| compound | system | method | remark | per-cell infrared absorption intensity for light polarized normal to the surface [km/mol] |
|---|---|---|---|---|
| Si(001)-2×1 without spectator adsorbates | band of the bend of SiH bonded to Ge and two Si (2 modes per cell) at the reacting site before the step H* + H* → H2(g) (at the two atoms of one dimer (Si-H and Ge-H)), 2.4 nm² cell | r2SCAN+rVV10 | not checked against measurements; this method's intensities are noisy on Si and Ge, and weak ones by twofold or more | 0.0 |